[r²SCAN] NbRh5Si in #123, Fe-on-Rh substitution (11-fold site), 1 out of 20: substitution energy E_sub = 0.80 eV
[HSE] Cr7NiMo8B8 in Cm: density of states within about 0.4 eV of the Fermi energy = 0.481 states/eV per atom